DFT results

## Al4InS7 (Pmn2_1, No. 31)
r2SCAN results
11 component of the elastic stiffness tensor in Voigt notation: 49.9 GPa
12 component of the elastic stiffness tensor in Voigt notation: 13.1 GPa
13 component of the elastic stiffness tensor in Voigt notation: 6.1 GPa
22 component of the elastic stiffness tensor in Voigt notation: 47.4 GPa
23 component of the elastic stiffness tensor in Voigt notation: 3.7 GPa
33 component of the elastic stiffness tensor in Voigt notation: 66.2 GPa

## C10H10O4S2 (P-1)
r2SCAN+rVV10 results
electron effective mass m_e* (7° off the b-axis): 1.2 m₀
electron effective mass m_e* at 11° from c: 2.2 m₀
m_e* (11° from a*): 6.1 m₀